Simulation summary

Q: What does GGA-PBEsol give for NiAl (CsCl prototype), Σ3 (112)[1-10] symmetric tilt grain boundary, Cu on Ni site (0.80 nm² per solute atom) (remark: not checked against measurements)?
A: The E_seg,min (from a substitutional site in bulk NiAl, negative if bound) is -0.14 eV.